Calculated properties

Task: estimate the rev-vdW-DF2 result for adsorbed CHCOH on Ir(100).
Answer: shortest C-Ir distance (adsorbate C, surface Ir) 2.10 Å, intramolecular C–H bond length of the adsorbed species 1.10 Å, internal C-C bond length of the adsorbate 1.45 Å, intramolecular C–O bond length of the adsorbed species 1.35 Å and intramolecular O–H bond length of the adsorbed species 0.98 Å